We ran DFT-PBEsol on a (1 1 0)-oriented surface of Mg₅Pd₄Ni [P4/mmm] (8.5 Å thick layer) and found that its work function Φ is 4.02 eV.
We ran DFT-PBEsol on ordered CdS₀.₇₅Te₀.₂₅ [Cm] and found that its V/N is 26.7 A^3/atom.
When MgIn₂Ga [I4̄m2] is calculated with optB88-vdW, the electronic density of states near the Fermi level (within about 0.2 eV) is 0.378 states/eV per atom and the Fermi velocity averaged over the Fermi surface is 12.58 10⁵ m/s.
We ran v2-sregTM on a (1 1 0)-oriented surface of MgLa₂O₄ [Cmce] (10.0 Å thick layer) and found that its VBM depth below vacuum is 4.79 eV.